With LAK on r²SCAN geometries, we obtain for an O atom (bonded to 2 In, 1 Ga and 1 Zn; 2.59 Å from the defect) at an O vacancy (charge +2; the missing O was bonded to 2 Ga and 1 Zn; nearest metals Zn at 2.1 Å, Ga at 2.4 Å, Zn at 2.9 Å, Ga at 2.9 Å and In at 3.1 Å) in amorphous InGaZnO4 (remark: such values missed their lab check; a learned potential made the glass) a quadrupole coupling C_Q of ¹⁷O of -2.02 MHz. With r2SCAN meta-GGA, we obtain for an O atom (neighbours Zn at 1.94 Å (which has 4 O), Zn at 1.98 Å (4 O), Zn at 2.02 Å (3 O), Zn at 2.07 Å (4 O); 2.95 Å from the defect) at an O vacancy holding one H (charge +1; as H on metal; the missing O was bonded to 1 In and 3 Zn; nearest metals Zn at 2.0 Å, Zn at 2.2 Å, In at 2.6 Å, Zn at 2.7 Å and Zn at 3.2 Å) in amorphous In-Zn oxide (In:Zn = 1:5) (remark: such values missed their lab check; a learned potential made the glass) a quadrupole coupling C_Q of ¹⁷O of -1.71 MHz and a field-gradient asymmetry η of 0.27. Calculations on an O atom (bonded to 1 In and 2 Ga; 2.75 Å from the defect) at an O vacancy holding one H (charge -1; as H on metal; the missing O was bonded to 2 In and 2 Ga; nearest metals Ga at 1.7 Å, Ga at 1.9 Å, In at 2.9 Å, In at 3.4 Å and In at 3.4 Å) in amorphous multicomponent oxide with In, Ga and Zn cations in a mole ratio of 3:2:1 with LAK on r²SCAN geometries (remark: such values missed their lab check; a learned potential made the glass; it may ionize in a larger cell; metals trap two of the electrons, and in HSE06 such forms are almost never as stable as charge +1; includes a lasting rearrangement of the glass) yield a quadrupole coupling C_Q of ¹⁷O of 4.05 MHz. Calculations on an O atom (bonded to 3 In and 1 Ga at 2.03 to 2.32 Å) in amorphous indium gallium oxide with an atomic In:Ga ratio of 1:1 (defect-free, quenched sample 8) with r2SCAN meta-GGA (remark: such values missed their lab check; a learned potential made the glass) yield a quadrupole coupling C_Q of ¹⁷O of -3.11 MHz and a field-gradient asymmetry η of 0.38. Calculations on an O atom (bonded to 1 In and 2 Ga; 2.61 Å from the defect) at interstitial H (charge -1; as a hydroxyl; nearest metals Ga at 2.4 Å, In at 2.6 Å, Ga at 2.6 Å, Ga at 2.9 Å and In at 3.2 Å) in amorphous indium gallium oxide with an atomic In:Ga ratio of 1:5 with LAK on r²SCAN geometries (remark: such values missed their lab check; a learned potential made the glass; metals trap two of the electrons, and in HSE06 such forms are almost never as stable as charge +1; includes a lasting rearrangement of the glass) yield a quadrupole coupling C_Q of ¹⁷O of 5.40 MHz. Calculations on an O atom (bonded to 1 In and 2 Ga; 3.44 Å from the defect) at interstitial H (charge -1; as H on metal; nearest metals Ga at 1.6 Å, Ga at 2.1 Å, In at 3.1 Å, Ga at 3.3 Å and Ga at 3.4 Å) in amorphous In-Ga-Zn oxide (In:Ga:Zn = 1:4:1) with LAK on r²SCAN geometries (remark: such values missed their lab check; a learned potential made the glass; usually not the lowest form at this charge; includes a lasting rearrangement of the glass) yield a quadrupole coupling C_Q of ¹⁷O of 4.81 MHz. Calculations on an O atom (bonded to 2 Ga and 1 Zn; 3.60 Å from the defect) at interstitial H (charge +1; as a hydroxyl; nearest metals Ga at 2.4 Å, Ga at 2.4 Å, Ga at 2.8 Å, Ga at 3.0 Å and Ga at 3.1 Å) in amorphous Ga-Zn oxide (Ga:Zn = 5:1) with r2SCAN meta-GGA (remark: such values missed their lab check; a learned potential made the glass) yield a quadrupole coupling C_Q of ¹⁷O of 5.88 MHz and a field-gradient asymmetry η of 0.28. With HSE06 on r²SCAN geometries, we obtain for an O atom (bonded to 2 In and 2 Zn at 1.92 to 2.29 Å) in amorphous In-Zn oxide (In:Zn = 2:1) (defect-free, quenched sample 8) (remark: such values missed their lab check; a learned potential made the glass) a quadrupole coupling C_Q of ¹⁷O of -1.50 MHz. Calculations on an O atom (bonded to 3 Ga; 2.74 Å from the defect) at an O vacancy holding one H (charge +1; as H on metal; the missing O was bonded to 3 Ga; nearest metals Ga at 1.8 Å, Ga at 1.9 Å, Ga at 2.8 Å, Ga at 3.5 Å and Ga at 3.7 Å) in amorphous gallium zinc oxide with an atomic Ga:Zn ratio of 2:1 with LAK on r²SCAN geometries (remark: such values missed their lab check; a learned potential made the glass; includes a lasting rearrangement of the glass) yield a quadrupole coupling C_Q of ¹⁷O of 6.02 MHz. Calculations on an O atom (bonded to 1 In and 2 Ga; 3.65 Å from the defect) at an O vacancy (charge +2; the missing O was bonded to 1 In and 2 Ga; nearest metals Ga at 1.8 Å, In at 2.1 Å, Ga at 2.6 Å, Ga at 3.2 Å and In at 3.3 Å) in amorphous indium gallium oxide with an atomic In:Ga ratio of 1:2 with HSE06 on r²SCAN geometries (remark: such values missed their lab check; a learned potential made the glass; includes a lasting rearrangement of the glass) yield a quadrupole coupling C_Q of ¹⁷O of 5.31 MHz. With HSE06 on r²SCAN geometries, we obtain for an O atom (bonded to 3 Ga at 1.85 to 1.99 Å) in a-Ga2O3 (defect-free, quenched sample 7) (remark: such values missed their lab check; a learned potential made the glass) a quadrupole coupling C_Q of ¹⁷O of 5.25 MHz. With HSE06 on r²SCAN geometries, we obtain for an O atom (bonded to 2 In and 1 Ga at 1.85 to 2.15 Å) in amorphous In-Ga oxide (In:Ga = 2:1) (defect-free, quenched sample 5) (remark: such values missed their lab check; a learned potential made the glass) a quadrupole coupling C_Q of ¹⁷O of 6.25 MHz.